First-principles data

Within r2SCAN, AgIn(SO4)2 (C2/m) is found to have an average atomic basin volume of silver from Bader analysis of 20.0 Å^3, an average atomic basin volume of indium from Bader analysis of 11.2 Å^3, an average atomic basin volume of sulfur from Bader analysis of 3.6 Å^3 and an average atomic basin volume of oxygen from Bader analysis of 15.1 Å^3.
C₁₄H₁₄O₇Zn (P2₁) was studied in r2SCAN+rVV10, where its average atomic basin volume of zinc from Bader analysis equals 9.9 Å^3, its average atomic basin volume of hydrogen from Bader analysis equals 5.0 Å^3, its average atomic basin volume of carbon from Bader analysis equals 9.3 Å^3 and its average atomic basin volume of oxygen from Bader analysis equals 16.2 Å^3.
Within r2SCAN+U, FeMg₁₄CuO₁₆ (P4/mmm) is found to have an average atomic basin volume of copper from Bader analysis of 9.3 Å^3, an average atomic basin volume of magnesium from Bader analysis of 4.5 Å^3, an average atomic basin volume of iron from Bader analysis of 8.3 Å^3 and an average atomic basin volume of oxygen from Bader analysis of 13.7 Å^3.
PaHgTl₂Br₆ (P1) was studied in r2SCAN+rVV10, where its average atomic basin volume of thallium from Bader analysis equals 31.3 Å^3, its average atomic basin volume of mercury from Bader analysis equals 41.7 Å^3, its average atomic basin volume of protactinium from Bader analysis equals 20.8 Å^3 and its average atomic basin volume of bromine from Bader analysis equals 38.2 Å^3.
Within r2SCAN, La3YMg4 (P4/mmm) is found to have an average atomic basin volume of lanthanum from Bader analysis of 32.8 Å^3, an average atomic basin volume of yttrium from Bader analysis of 24.7 Å^3 and an average atomic basin volume of magnesium from Bader analysis of 30.2 Å^3.
Within r2SCAN+rVV10, ZrIn₃F₇ (P1) is found to have an average atomic basin volume of indium from Bader analysis of 26.2 Å^3, an average atomic basin volume of zirconium from Bader analysis of 9.8 Å^3 and an average atomic basin volume of fluorine from Bader analysis of 14.9 Å^3.
Zr₄PN₃ (P6₃/mmc) was studied in r2SCAN, where its average atomic basin volume of zirconium from Bader analysis equals 12.1 Å^3, its average atomic basin volume of phosphorus from Bader analysis equals 20.9 Å^3 and its average atomic basin volume of nitrogen from Bader analysis equals 13.0 Å^3.
Within r2SCAN, andalusite-type Al₂GeO₅ is found to have an average atomic basin volume of aluminum from Bader analysis of 3.4 Å^3, an average atomic basin volume of germanium from Bader analysis of 7.4 Å^3 and an average atomic basin volume of oxygen from Bader analysis of 14.7 Å^3.
Within r2SCAN, YB4 (P4/mbm) is found to have an average atomic basin volume of yttrium from Bader analysis of 13.9 Å^3 and an average atomic basin volume of boron from Bader analysis of 9.2 Å^3.
Within r2SCAN, Au2AgIn (Fm-3m) is found to have an average atomic basin volume of gold from Bader analysis of 20.8 Å^3, an average atomic basin volume of silver from Bader analysis of 16.2 Å^3 and an average atomic basin volume of indium from Bader analysis of 16.0 Å^3.
FeZrHf (C2/m) was studied in r2SCAN, where its average atomic basin volume of hafnium from Bader analysis equals 17.9 Å^3, its average atomic basin volume of zirconium from Bader analysis equals 18.5 Å^3 and its average atomic basin volume of iron from Bader analysis equals 19.8 Å^3.
C22H26Br2N2O2 (P-1) was studied in r2SCAN+rVV10, where its average atomic basin volume of carbon from Bader analysis equals 9.0 Å^3, its average atomic basin volume of hydrogen from Bader analysis equals 6.3 Å^3, its average atomic basin volume of oxygen from Bader analysis equals 16.7 Å^3, its average atomic basin volume of nitrogen from Bader analysis equals 14.4 Å^3 and its average atomic basin volume of bromine from Bader analysis equals 37.8 Å^3.
IrRhZrY (P4mm) was studied in r2SCAN, where its average atomic basin volume of yttrium from Bader analysis equals 14.5 Å^3, its average atomic basin volume of zirconium from Bader analysis equals 12.7 Å^3, its average atomic basin volume of rhodium from Bader analysis equals 23.6 Å^3 and its average atomic basin volume of iridium from Bader analysis equals 25.1 Å^3.
Within r2SCAN+U, NaCd2CrF8 (Cmmm) is found to have an average atomic basin volume of sodium from Bader analysis of 8.4 Å^3, an average atomic basin volume of cadmium from Bader analysis of 14.6 Å^3, an average atomic basin volume of chromium from Bader analysis of 7.6 Å^3 and an average atomic basin volume of fluorine from Bader analysis of 15.2 Å^3.
Mg₂TlNaF₆ (P4/mmm) was studied in r2SCAN, where its average atomic basin volume of sodium from Bader analysis equals 9.6 Å^3, its average atomic basin volume of thallium from Bader analysis equals 23.1 Å^3, its average atomic basin volume of magnesium from Bader analysis equals 4.4 Å^3 and its average atomic basin volume of fluorine from Bader analysis equals 14.2 Å^3.
Within r2SCAN, Nb5VMn4 (P4/mmm) is found to have an average atomic basin volume of niobium from Bader analysis of 15.0 Å^3, an average atomic basin volume of vanadium from Bader analysis of 12.9 Å^3 and an average atomic basin volume of manganese from Bader analysis of 14.4 Å^3.